Simulation summary

At the HSE06 level, rhombohedral TiIr₂RhAl₄ in R3̄m, no. 166 (remark: not the ground state) shows a calculated energy band gap of 0.00 eV.
At the r2SCAN+D3(BJ) level, a neutral Au-on-Pt antisite in Ba6Pt2Au in P-31m (27-atom cell, from the pure elements) (remark: doubtful) shows a formation enthalpy of 0.56 eV.
At the HISS level, an orthorhombic Ga₂NP(110) slab in Pmc2₁, no. 26 (12.1 Å film) shows a calculated direct band gap of 2.486 eV.
According to r2SCAN, tetragonal CaMg₂CdTe₄ in I4/mmm, no. 139 has an elastic tensor component C33 of 93.23 GPa, an elastic tensor component C44 of 26.70 GPa, a polycrystalline Poisson's ratio ν (Hill average) of 0.255, a polycrystalline longitudinal sound velocity of 4.058 km s⁻¹, a polycrystalline transverse sound velocity of 2.327 km s⁻¹ and a Debye temperature Θ_D from the average sound velocity of 251.8 K.
At the r2SCAN level, a V(Co)× center (site 1 of 2) in rhombohedral Fe₃Co₄ in R3̄m, no. 166 (28-atom cell) shows a density of states N(E) averaged over approximately E_F ± 0.4 eV of 0.472 states/eV per atom, a spin polarisation in the vicinity of the Fermi level of -45.43 %, a total magnetization of the cell of 60.97 μ_B and a largest atomic spin magnetic moment of 2.977 μ_B.
At the HSE03 level, a tetragonal AgCd₂AlS₄(100) slab in I4̄2m, no. 121 (14.3 Å film) shows a calculated energy band gap of 1.95 eV.
According to r2SCAN, a Nb(Sn) center in rock salt tin monoselenide in Fm3̄m, no. 225 (25% Nb) has a unit cell dimension a of 5.897 Å, a mean dopant-site bond length (CN = 6) of 2.949 Å and a per-atom volume change ΔV/V_0 of -5.758 %.
At the MN12-L level, a Bi(Si) center (site 4 of 5) in monoclinic Si₄C in C2, no. 5 (1 in 32) shows a calculated maximum gap around the Fermi energy of 0.575 eV and a calculated ε(lowest unoccupied) − ε(highest occupied) of 0.000 eV. As measured, Si0.8C0.2 (alloy, amorphous) has a band gap of 2.0 eV (film, plasma-deposited from SiH4 and C2H4).